ordered Hf0.5Zr0.5O2 in Pc, Ag_Hf center, polar orthorhombic phase, Hf and Zr in alternate (001) planes, charge -2, spin 1/2, about C1 symmetry, nucleus: Hf with 7 O at 2.05 to 2.26 Å, 3.7 Å from the atom with the most spin | r2SCAN on HSE06 geometries (remark: hardly checked against measurements for such a metal; the isotropic part lacks core polarization) | isotropic ¹⁷⁷Hf hyperfine coupling a: 2.30 MHz | axial ¹⁷⁷Hf hyperfine coupling b (A∥ = a + 2b): 0.88 MHz
monoclinic HfO2 in P21/c, nearest-neighbor Sn_Hf–N_i pair, charge 0, spin 1/2, about C1 symmetry, nucleus: Hf with 7 O at 2.10 to 2.26 Å and 1 N at 2.25 Å, 2.25 Å from the atom with the most spin | DD-PBE0 on HSE06 geometries (remark: the isotropic part lacks core polarization) | isotropic ¹⁷⁷Hf hyperfine coupling a: -11.5 MHz | axial ¹⁷⁷Hf hyperfine coupling b (A∥ = a + 2b): 1.83 MHz